Calculated properties

formula & space group & theory & volume [A^3/atom] \\
\hline
BaPbRu₂O₆ & P4/mmm, no. 123 & MACE-MPA-0 (machine-learned potential) & 13 \\